DFT results

Task: estimate the r2SCAN+rVV10 result for MoSI (space group C2/m, monoclinic).
Answer: theoretical band gap 0.00 eV

Q: What does DFT-r2SCAN give for ScZrNiC₃ (space group P4/nmm, tetragonal)?
A: The theoretical band gap is 0.00 eV.

Q: What does r2SCAN+rVV10 give for AuSiP (space group R3m, rhombohedral)?
A: The theoretical band gap is 1.05 eV.

Task: estimate the DFT-HSE06 result for Si₃H₈O(OH)₂ (space group P1, triclinic).
Answer: theoretical band gap 6.92 eV